First-principles data

N-doped tetragonal (P42/nmc) Hf<sub>0.5</sub>Zr<sub>0.5</sub>O<sub>2</sub> with N on 6.25% of anion sites and charge-compensating O vacancies on 3.12% of O sites, fully relaxed, single Hf<sub>16</sub>Zr<sub>16</sub>O<sub>58</sub>N<sub>4</sub> SQS by r2SCAN+rVV10 → effective coordination number around N 3.9, average bond length of N 2.171 Å
Fe solute atom in the [001]-tilt Σ5 (310) symmetric grain boundary of bcc Mo, one solute per 0.78 nm² of boundary area by RPBE (remark: the same calculation in r2SCAN missed its lab check) → ΔE<sub>seg</sub> for the most stable segregation site, bulk Mo substitutional reference (negative = attractive) -0.31 eV
Ru in Fm-3m, Mo on Ru's site at the intrinsic stacking fault on (111) by r2SCAN (VASP) → relaxation volume far from the fault 2.2 Å³
step Si<sub>3</sub>H<sub>8</sub>* + I* → SiH<sub>3</sub>SiH<sub>2</sub>SiH<sub>2</sub>* + HI* on the Si-terminated (112) facet of the tetragonal phase of MoSi<sub>2</sub> by r2SCAN+rVV10//rev-vdW-DF2 (remark: the same calculation in rev-vdW-DF2 missed its lab check) → energy barrier measured from the isolated adsorbed reactants 1.19 eV
θ-TaN(0001), with a full layer of NH in the places of the next N, surface N atom (bonded to H and 3 Ta; level with the surface's top heavy atom; one of 12 alike) by r2SCAN on r2SCAN+rVV10 geometries (remark: an idealized termination) → ground-state partial charge on N from Bader analysis -1.45 e, final-state Bader charge of N, including the core-hole charge -1.30 e
otherwise H-terminated Si(001)-2×1, band of the antisymmetric Si-H stretch of SiH3 bonded to Si (2 modes per cell) at the reacting site after the step Si2H6(g) → Si2H5* + H* (at the two atoms of one dimer (bare Si and bare Si)), cell area 2.4 nm² by DFT (PBEsol) (remark: the product may have lower forms) → intensity-weighted mean harmonic frequency 2148 1/cm
ZrAl<sub>3</sub> in I4/mmm, no. 139, Ni<sub>Al</sub> center, Al site, Wyckoff position 4d, Al3Zr-type (D0_23) by LAK + defect scattering theory (remark: not checked against measurements) → average residual resistivity per at.% over crystal directions, dilute limit 18.8 μΩ cm per at.%
biaxially strained H-covered Ge(001)-(2×1), ε = −3.0%, reaction H* + H* → H2(g) (recombinative desorption) with one atom from each of two neighbouring top atoms that aren't dimerised (GeH-H and GeH-H), 2.41 nm² surface cell by RPBE//r2SCAN+rVV10 (remark: r2SCAN+rVV10 missed its lab check on barriers; a lower path may exist) → reaction barrier 1.88 eV, reverse barrier from the adsorbed products 2.24 eV
amorphous InGaZnO4 of low density (5.53 g/cm³), O atom (bonded to 2 Ga and 1 Zn; 3.38 Å from the defect) at interstitial H (charge -1; as a hydroxyl; nearest metals Zn at 2.4 Å, Zn at 2.4 Å, Ga at 2.5 Å, In at 2.9 Å and Ga at 2.9 Å) by HSE06 on r2SCAN geometries (remark: such values missed their lab check; a learned potential made the glass; metals trap two of the electrons, and in HSE06 such forms are almost never as stable as charge +1; includes a lasting rearrangement of the glass) → C_Q(¹⁷O) 5.72 MHz
SiBCN glass (H atomic fraction 8%, model stoichiometry Si<sub>28</sub>B<sub>24</sub>N<sub>54</sub>C<sub>8</sub>H<sub>10</sub>), reaction Si-N + HF → Si-F + H-N of one molecule with one Si-N bond, attack on Si bonded to 4 N, cleaving one typical 1.78 Å bond to N that links 3 Si, at 111° and 122° to that bond by r2SCAN+rVV10 (remark: not checked against measurements; the glass is a bond-switching model; this glass's gap and easiest reactions may be those of defects) → pre-reactive complex energy relative to the separated reactants (free molecule and empty glass) -0.52 eV
adsorbate-free TiN(100) paired with non-crystalline HfO<sub>2</sub> bearing 6.7 OH per square nanometre, initial uptake of TiCl4 with no inhibitor, 10 Pa precursor partial pressure by transition-state theory on optB88-vdW//r2SCAN+rVV10 (no better than guessing on published processes) (remark: r2SCAN+rVV10 missed its lab check on sticking probabilities; first steps on ideal surfaces, not a film's selectivity; one patch of a glass that a learned potential made; this approach missed its lab check on selectivity; uptake on HfO2 may be too high; uptake on TiN(100) may be too high) → base-10 logarithm of the TiN(100)-to-HfO<sub>2</sub> uptake rate ratio at 150 °C 0.0, base-10 logarithm of the TiN(100)-to-HfO<sub>2</sub> uptake rate ratio at 250 °C 0.0, base-10 logarithm of the TiN(100)-to-HfO<sub>2</sub> uptake rate ratio at 350 °C 0.0
CdSrGe in Pnma, no. 62, DFT-r2SCAN optimised structure, b<sub>0</sub> < a<sub>0</sub> < c<sub>0</sub> by hybrid DFT (HSE06) (remark: its Fermi surface is small, so slight doping could change this greatly) → ρ₀λ product along a (constant mean free path approximation) 325 ×10⁻¹⁶ Ω m², (ρ₀λ)_b, constant mean free path 236 ×10⁻¹⁶ Ω m², ρ₀λ product along c (constant mean free path approximation) 185 ×10⁻¹⁶ Ω m², constant-mean-free-path ρλ (harmonic mean over the three principal axes) 236 ×10⁻¹⁶ Ω m²
*CH<sub>3</sub>OH → *CH<sub>3</sub>O + *H on RuAl(100) (Al-terminated) by rev-vdW-DF2 → transition-state O–H bond length for the bond being broken 1.25 Å, absolute value of the transition-state imaginary frequency, frozen slab 1169 1/cm, net Bader charge of the adsorbate at the transition state -0.55 e, ZPE correction to the forward barrier -0.18 eV
isolated Cu adatom on Cu(100) with 0.25 ML of Ir substituted into the surface layer by transition-state theory on r2SCAN+rVV10 (remark: not checked against measurements; the adatom is partly embedded, or the surface buckles under it; probably depends on the cell's size; the added element's arrangement is assumed; the prefactor is assumed, and may be tenfold off) → exchange rate per path with a surface atom at 25 °C 0.24 s⁻¹, exchange rate per path with a surface atom at 100 °C 110 s⁻¹, exchange rate per path with a surface atom at 250 °C 120000 s⁻¹, exchange rate per path with a surface atom at 400 °C 5.5e+06 s⁻¹
monoclinic HfO2 in P21/c, Cu on Hf's site by r2SCAN with HSE06 band edges (remark: a charge may not be stable; the carriers may be the host's own; a further charge may be stable; this method missed its lab check) → highest stable charge state 3 e
one Ni atom on free-standing graphene with a single C vacancy, at 2% biaxial tension by r2SCAN+rVV10 (remark: this method missed its lab check) → −ΔE<sub>ads</sub> at the most stable site, relative to the free atom 7.06 eV, penetration transition-state energy vs. free atom -5.51 eV, lowest-energy-site energy with respect to bulk nickel -2.21 eV, saddle-point energy for Ni permeation through the sheet, relative to bulk Ni -0.66 eV, lowest-energy-site energy with respect to an adatom on the pristine monolayer -5.63 eV, energy of the penetration transition state referenced to the adatom on the pristine sheet -4.08 eV